1. C1 In2 S1 (space group R3m), (11-20) surface plane, 7.7 Å film: GGA-PBE electron affinity 4.37 eV
2. wurtzite indium(III) antimonide, (10-10) surface plane, 12.1 Å film: PBEsol+D3(BJ) electron affinity 3.98 eV; vs lab value: InSb (zincblende, F-43m): electron affinity = 4.59 eV (298 K)
3. aluminium arsenide (AlAs), (110)-oriented film, about 10 Å thick, with P for the outermost As: rSCAN electron affinity 4.60 eV
4. MnBi2Te4 (space group R-3m), sheet, 1 layer: PBE+D3(BJ) electron affinity 4.07 eV
5. Se1 Sn3 Te2 (space group P-3m1), (10-10) surface plane, 15.1 Å film: GGA-PBEsol electron affinity 4.16 eV
6. α-quartz silicon dioxide (space group P3_221), (0001) surface plane, 7.3 Å film: GGA-PBE electron affinity 4.68 eV; vs lab value: SiO2 (phase not stated): electron affinity = 0.9 eV
7. Bi2 Ge1 Te4, free-standing 2D crystal, under +1% of biaxial strain in its plane: r²SCAN electron affinity 4.21 eV
8. lanthanum(III) chloride (LaCl3), (0001)-oriented film, about 9 Å thick, with I for the outermost Cl: GGA-PBE electron affinity 3.88 eV